Calculated properties

ωB97M-V/C-PCM//B3LYP-D4 run on the aqueous cleavage of the Ge-O bond of Ge(GeH3)(OH)2-OGeH3 (a cluster model of germanium's native oxide) by HF with H3O⁺, 3 further explicit waters, etchant at 1 mol/L, its parts already together, associative path (remark: this method missed its lab check) finished: complexation free energy at 25 °C (reactant complex minus separated reactants) = 16.5 kJ mol⁻¹, ΔG_TS1 referenced to the separate reactants (Ge–F bond making and H transfer, T = 25 °C) = 21.8 kJ mol⁻¹, Gibbs free energy at 25 °C of adduct intermediate Int1 referenced to the infinitely separated reactants = -9.4 kJ mol⁻¹, G(TS2) − G(separated reactants) for H transfer at 25 °C = 9.5 kJ mol⁻¹, G(INT2, adduct) − G(separated reactants) at 25 °C = 10.9 kJ mol⁻¹, G(TS3, Ge-O breaking) − ΣG(isolated reactants) at 25 °C = 18.1 kJ mol⁻¹
r²SCAN + one-dimensional multiphonon theory with HSE06 coupling run on 4H-SiC, As_Si–Cl_C pair, hk configuration, Si(h) and C(k) sites, total magnetic moment 1 μ_B for q = +3 and 0 μ_B for q = +2 (remark: the pair isn't bound at some charges; the repulsion is overstated; such values missed their lab check badly, and real capture can be far faster) finished: direct nonradiative multiphonon hole capture cross section at T = 300 K, initial charge state +2 = 2.9e-21 cm²
r²SCAN+rVV10//rev-vdW-DF2 run on the reaction Al(CH3)2Cl2* → Al(CH3)2Cl* + Cl* on Al-terminated D023-ZrAl3(110) (remark: this method puts whole depositions too far uphill) finished: reaction energy with each species adsorbed separately = -0.48 eV
rev-vdW-DF2 run on the reaction Ni(CH3N(CH3)CH2CHN(CH3)CH3)Cl2* → NiCl2* + CH3N(CH3)CH2CHN(CH3)CH3* on Ni-terminated δ-Ni2Si(100) (axes b < a < c) finished: nickel-nitrogen distance in the activated complex (bond being broken) = 2.81 angstrom, rigid-slab imaginary frequency at the first-order saddle point, given as a positive number = 39 1/cm, net atomic Bader charges summed over the adsorbate in the transition state = -0.79 e, ΔE_ZPE‡ for the forward reaction = -0.03 eV
r²SCAN run on Ti2AlC (P63/mmc), W migration by the interstitial mechanism finished: magnetic moment of the tungsten atom in the minimum-energy configuration = 0.06 μB, relaxation volume in the lowest-energy state = 11.6 Å3, minimum W-C distance in the ground state = 2.08 angstrom, minimum W-Ti distance in the ground state = 2.62 angstrom
rev-vdW-DF2//r²SCAN+rVV10 run on clean bixbyite Sc₂O₃(111), reaction Sc(hfac)2* + Hhfac(g) → Sc(hfac)3* + H* (on O) at a top Sc atom (originally bonded to 5 O), surface unit cell of 1.67 nm² (remark: not checked against measurements; a state may be metastable; crowded by its periodic images; the last uptake includes an O atom's return to its site) finished: ΔE of ligand uptake = -1.58 eV
r²SCAN+rVV10 run on isolated Na atom on suspended defect-free graphene, strained 2% biaxially in tension, adsorption minimum, periodically repeated 72-atom sheet finished: work function on the side with the atom = 2.73 eV
PBEsol run on TiSi₂ (No. 70), Al randomly substituted for Si, 11.9 defects per 100 lattice sites, i.e. 18% of the Si sublattice finished: density of states at the Fermi level = 0.50 states/(eV atom)
optB88-vdW on rev-vdW-DF2 geometries run on bare Ta(110), ordered monolayer of the thiol C6H5F9S (R-SH → RS* + ½ H2, R = 1H,1H,2H,2H-perfluorohexyl), 3.72 molecules per nm², 2 per cell (remark: this kind of calculation missed its lab check; such changes were mostly too negative; noisy by about 0.05 eV) finished: work function difference (coated minus uncoated) = -0.43 eV
HSE06 run on amorphous InGaZn₄O₇ capped with amorphous HfO₂, Ga atom (bonded to 4 O at 1.85 to 1.87 Å; 3.8 Å from the defect's centre; 1.8 Å into the amorphous InGaZn4O7 from the interface) at an O vacancy with added 2 H (charge +4; 2.0 Å into the amorphous InGaZn4O7 from the interface) in a stack (remark: one small model of the interface; includes a wider rearrangement of the stack; the passivant doesn't stay bonded at the defect) finished: q_Ga (IAO, ground state) = 1.00 e
harmonic transition-state theory on r²SCAN+rVV10//rev-vdW-DF2 run on PH₃* → PH₂* + H* on Cu(111) (remark: the same calculation in rev-vdW-DF2 missed its lab check on barriers) finished: log10 of the forward rate coefficient in s⁻¹ at 200 °C = 8.1, log10 of the forward rate coefficient in s⁻¹ at 300 °C = 8.9, log10 of the forward rate coefficient in s⁻¹ at 400 °C = 9.4, log10(k_rev/s⁻¹) at 300 °C, per site at unit coverages = 6.2, log10 of the reaction probability per gas-surface collision at 300 °C = 0.0
binary-encounter-Bethe (BEB) theory on G0W0 levels//ωB97X-D3(BJ) run on gaseous TiCl3(hfac), name: trichloro(hexafluoroacetylacetonato)titanium (remark: not checked against measurements) finished: maximum total electron ionization cross section σ_max = 30.3 Å², electron energy at the ionization cross section maximum = 92 eV
r²SCAN run on amorphous 1:2:1 indium-gallium-zinc oxide, Ga atom (bonded to 4 O; 3.98 Å from the defect) at interstitial H (charge -1; as H on metal; nearest metals Ga at 1.7 Å, In at 2.1 Å, Zn at 3.5 Å, Ga at 3.6 Å and Ga at 3.8 Å) (remark: such values missed their lab check; a learned potential made the glass; usually not the lowest form at this charge; includes a lasting rearrangement of the glass) finished: ⁷¹Ga quadrupolar coupling constant C_Q = -18.1 MHz, asymmetry parameter of the nuclear quadrupole interaction = 0.87
HSE06-D3(BJ)//r²SCAN+rVV10 run on Si0.5Ge0.5(100)-(2×1), with one Cl on each dimer atom, etch step Cl(g) → Cl (on its neighbour Si), with none of the surface's bonds parted (the first reaction of Cl• near the Si-Si back bond of (*GeCl)(*Si)2SiCl), near the site: one Si atom starts bonded to Si at 2.35, Ge at 2.38, Ge at 2.40, Ge at 2.40 Å, 1.22 nm² cell (remark: not checked against measurements; its electronic state is in doubt; one random arrangement of the alloy; without the halogen atom's spin-orbit coupling) finished: energy of reaction, separated reactants to product = -1.59 eV
harmonic transition-state theory on optB88-vdW//rev-vdW-DF2 run on reaction Ru(C6H6)(chd)* → Ru(cyclo[CCHCHCHCHCH])(chd)* + H* on Ru(10-15) precovered with 1.2 chd per nm², 1.69 nm² cell, chd: 1,3-cyclohexadiene (remark: the same calculation in rev-vdW-DF2 missed its lab check on clean surfaces' barriers; may be too fast, as any rise to the separated fragments isn't counted) finished: log10 of the reactive sticking coefficient at 300 °C, neglecting site blocking by the layer = 0.0
HSE06 on r²SCAN geometries run on amorphous form of In₂O₃, In atom (bonded to 6 O; 3.74 Å from the defect) at an O vacancy (charge +2; the missing O was bonded to 4 In; nearest metals In at 2.1 Å, In at 2.3 Å, In at 2.6 Å, In at 2.7 Å and In at 3.3 Å) (remark: such values missed their lab check, which had only other elements; a learned potential made the glass) finished: indium-115 quadrupolar coupling C_Q = 182 MHz